[r2SCAN meta-GGA] Bi2 Nb3 S6 in P6_3/mcm, (0001) slab, 3 S termination above 3 Nb and, on the other side, 2 Bi termination above 3 S: mean E_surf = 0.40 J m-2, mean tensile surface stress τ (in-plane average) = -0.3 N/m